Calculated properties

At the BEEF-vdW level, an isolated sheet of 1T-palladium diselenide (1L) shows an ionization energy of 5.67 eV.
At the PET-OMat-S (machine-learned potential) level, AgCu3 (R-3m, no. 166) shows a VRH shear modulus G of 34.20 GPa, a Young's modulus E in the Hill approximation of 93.83 GPa, a C11 of 186.1 GPa, a C12 of 102.5 GPa, a C13 of 82.54 GPa and a C33 of 192.7 GPa.
According to PET-OMat-S (machine-learned potential), TaTi2Cr3P3 (Amm2, no. 38) has an incompressibility of 210 GPa.
At the GGA-PBEsol level, a neutral Zr vacancy in Hf2ZrC3 (C2/m) (24-atom cell, from the pure elements) shows a defect formation enthalpy ΔH_f of 9.71 eV.
At the vdW-DF-C09 level, Ti2Pt2In (P4/mbm, no. 127) (remark: doubtful: it includes the strain energy of another functional's geometry) shows a formation enthalpy of -0.78 eV per atom.
At the r2SCAN-L level, a neutral Pd vacancy (next to 2 S and 2 Se) in Pd2SeS3 (P21) (24-atom cell) shows a calculated E_gap (HOMO-LUMO) of 0.000 eV.
At the LDA level, the (11-20) surface of Al4N2PAs (P3m1) (3.5 Å film) shows an ionization energy of 5.77 eV.
According to HSE12s+SOC, the Cu_Au defect in LaAuSi (P6_3/mmc, no. 194) (12.5% Cu substitution) has a DOS near E_F (about ±0.4 eV) of 0.431 states/eV per atom.
According to r²SCAN, the neutral V_As defect (site 2 of 4) in HfZr2Pd4As4 (P1, no. 1) (calculated in a cell of 33 atoms) has an average outward relaxation of the first-neighbor shell around the defect of -0.156 Å and a largest displacement of a host atom of 0.557 Å.
At the BEEF-vdW level, La2O (P4/mmm, no. 123) shows a DOS near E_F (about ±0.2 eV) of 1.054 states/eV per atom and a mean Fermi speed of 3.740 10⁵ m/s.
According to optB86b-vdW, Ba substituting for Sr in Sr2SnO4 (P42/ncm) (1 in 8) (remark: doubtful: it includes the strain energy of another functional's geometry) has a substitution energy of 0.18 eV.
At the MACE-MPA-0 (machine-learned potential) level, CsKPdH2 (I4mm) shows a formation enthalpy of -0.25 eV per atom.